SOGGA11 predicts that W substituting for Nb in Cu3Nb2O8 (space group P-1) (1 in 4) (remark: not the ground state; doubtful: the cells may be in different spin or electronic states, so their differences needn't come from the stated change) has a net spin moment of the cell of 3.055 μB and a largest spin moment on one atom of 0.535 μB.

MS1 gives a neutral missing Zr atom (v_{Zr}) in Mo1 N4 Nb2 Zr1 (space group P3m1) (32-atom supercell) a density of states within about 0.4 eV of the Fermi level of 0.229 states/eV per atom.

DFT-PBEsol gives MgCu3O4 (space group Pm-3m) a transverse speed of sound in a polycrystal of 3.181 km/s and an elastic Debye temperature of 509.3 K.

r²SCAN+rVV10 predicts that a (11-20) slab of Cl6 In1 Ni1 Rb1 (space group P312) (slab thickness = 9.5 Å) has a calculated band gap of 2.0 eV.

MACE-MPA-0 (machine-learned potential) gives Al3 Hf3 Ni1 Pt2 (space group P-62m) an elastic constant C44 of 96.21 GPa, a Poisson's ratio (Hill average) of 0.347, a longitudinal speed of sound in a polycrystal of 4.529 km/s, a transverse speed of sound in a polycrystal of 2.192 km/s and an elastic Debye temperature of 285.1 K.

Stillinger-Weber (force field) gives Cd3 Hg2 S1 Te4 (space group R3m) a lowest optical phonon at the zone centre (negative if imaginary) of 26.75 cm⁻¹.

DFT-HSE06 gives a (100) slab of Mo1 Pt4 (space group I4/m) (slab thickness = 6.2 Å) a density of states within about 0.2 eV of the Fermi level of 0.692 states/eV per atom.

DFT-r2SCAN gives Sn replacing Ga (Sn_{Ga}) in Cs1 Ga1 H4 (space group Pnma) (with 12.5% tin) a lattice constant a of 10.12 Å, a lattice constant b of 5.817 Å, a lattice constant c of 7.913 Å, a mean distance from the doped site to its 4 nearest neighbours of 1.827 Å and a change in volume per atom of 0.390 %.